| Crystal | Space group | Functional | K/μ | Longitudinal acoustic velocity [km/s] | S-wave velocity VS [km/s] | Average elastic wave velocity vm [km/s] | Debye temperature θD [K] | Amorphous limit of the lattice thermal conductivity [W/m-K] |
|---|---|---|---|---|---|---|---|---|
| BiRhO3 | R3c, rhombohedral | r2SCAN | 2.50 | 4.82 | 2.46 | 2.76 | 355 | 1.0 |
| Li2CrCl4 | C2/c | r2SCAN+U | 2.35 | 4.34 | 2.26 | 2.53 | 275 | 0.66 |